Computed values

The band of the C-H stretch of CH2 bonded to C and N (mixed with the antisymmetric C-H stretch of CH3 bonded to C; the higher in wavenumber of 2 such; one mode per cell) at the reacting site after the step N-H* + Hf(NEtMe)4 → N-Hf(NEtMe)3* + HNEtMe on α-cristobalite SiO2(101) with 4.9 NH2 per nm² (1.6 nm² cell) was studied in rev-vdW-DF2 (remark: such values missed their lab check in r2SCAN+rVV10; one of several forms of this termination; the product may have lower forms), where its harmonic wavenumber equals 2997 cm-1.
An O interstitial next to a substitutional Pt dopant (O_i–Pt_Si) in Si (charge -1, Cs symmetry, local vibrational mode: the 2nd highest of 2, mostly of atoms other than the defect's O) was studied in HSE06 at r2SCAN's lattice, where its harmonic wavenumber (64-site cell, one k-point) equals 597 cm-1.